DFT results

MgP2 (space group P41212), (001) surface by DFT-r2SCAN => E_vac − E_VBM 4.71 eV